Crystal	Space group	Case	Theory	Volume [Å³/atom]
CoAl3	Pm-3m	-2.4% uniaxial strain along [111]	LDA	12.8
Cd5HgSe6	P-3m1	at 2 GPa	LDA	21.5
Pb2 S1 Se1	No. 166	input structure in space group R$\bar{3}$m	SevenNet-l3i5 (machine-learned potential)	28.6
F3 La4 N3	No. 10	(001)-plane biaxial strain: -3%	r2SCAN	17.3